Calculated properties

A substitutional vanadium impurity at the Ni site in Cu3Au-type MnNi3 (site fraction 1/24) was studied in MACE-MPA-0 (machine-learned potential), where its substitution energy equals 0.0 eV.
V2CdCl6 (C2/m) was studied in rVV10 (remark: not the ground state), where its largest atomic spin magnetic moment equals 2.564 Bohr magnetons.
The (11-20) surface of LaIrNi2 (R3m) (film thickness 8.4 Å) was studied in DFT (LDA), where its electronic density of states near the Fermi level (within about 0.2 eV) equals 1.177 states/eV per atom.
Within DFT (r2SCAN), the (001) surface of Ba2Pb (Pnma) (film thickness 15.9 Å) is found to have a γ_surf of 0.7 J m⁻².